compound  space group  system  functional  remark  result
diamond cubic Si  Fd-3m  interstitial Re, charge 0, spin 1/2, about D2 symmetry, nucleus: Si with 4 Si at 2.35 to 2.36 Å, 4.5 Å from the atom with the most spin, mean of 4 alike, the higher in isotropic coupling's size of 2 such  HSE06 hybrid DFT  sensitive to the k-mesh  N↑ − N↓ in the atom's Voronoi cell 0.007 electrons; integrated s spin density inside the atomic PAW sphere 0.003 electrons; p-orbital spin population in the atom's PAW sphere 0.002 electrons
3C-CSi  No. 216  vacant carbon site (VC), 3C polytype, charge +1, spin 1/2, about Cs symmetry, nucleus: Si with 3 C at 1.86 to 1.90 Å, 3.04 Å from the atom with the most spin  HSE06 hybrid DFT  -  N↑ − N↓ in the atom's Voronoi cell 0.143 electrons; integrated s spin density inside the atomic PAW sphere 0.012 electrons; p-orbital spin population in the atom's PAW sphere 0.043 electrons; d-projected spin magnetization within the atom's PAW sphere 0.007 electrons
alpha-quartz SiO2  P3221  Tc on Si's site, charge +2, spin 1/2, about C2 symmetry, nucleus: Si with 4 O at 1.58 to 1.74 Å, 3.28 Å from the atom with the most spin, mean of 2 alike  r²SCAN on HSE06 geometries  -  N↑ − N↓ in the atom's Voronoi cell 0.003 electrons
monoclinic HfO2  P21/c  interstitial W, charge +1, spin 1/2, about C1 symmetry, nucleus: W with 6 O at 2.09 to 2.21 Å and 4 Hf at 2.59 to 2.84 Å, part of the defect and with the most spin  DD-PBE0 on HSE06 geometries  -  N↑ − N↓ in the atom's Voronoi cell 0.688 electrons
β-N4Si3  No. 176  germanium–carbon defect pair (GeSi–CN), charge 0, spin 1/2, on the N site with 3 Si at a mean 1.73 Å, about Cs symmetry, nucleus: Si with 4 N at 1.72 to 1.75 Å, 3.45 Å from the atom with the most spin, mean of 2 alike  HSE06 hybrid DFT  -  N↑ − N↓ in the atom's Voronoi cell 0.000 electrons
N2OSi2  No. 36  copper incorporated on the silicon sublattice (CuSi), charge -1, spin 1, about C1 symmetry, nucleus: Si with 1 O at 1.64 Å and 3 N at 1.69 to 1.74 Å, 3.08 Å from the atom with the most spin  PBEsol on HSE06 geometries  -  N↑ − N↓ in the atom's Voronoi cell 0.010 electrons